Computed values

1. Li<sub>2</sub>Ni<sub>3</sub>MnO<sub>6</sub> (space group C2): r2SCAN+U atomic volume 8.8 Å^3/atom
2. Mg<sub>2</sub>Ni<sub>3</sub>O<sub>8</sub> (space group C2/m): r2SCAN+U atomic volume 9.6 Å^3/atom
3. YMnAl (space group Imma): r2SCAN+rVV10 atomic volume 19.9 Å^3/atom
4. Sr<sub>3</sub>Sc<sub>4</sub>O<sub>9</sub> (space group R3): r²SCAN atomic volume 13.7 Å^3/atom